Compound & Space group & System & Theory & Remark & Migration barrier at a hydrostatic volumetric strain of +1.5% [eV] \\
\hline
bixbyite In2O3 & Ia-3 & V migration by the interstitial mechanism, path: the lowest for long-range travel, charge +3 & r2SCAN & the supercell may bias an open shell's anisotropy; a doubtful electronic state; not checked against measurements & 1.588 \\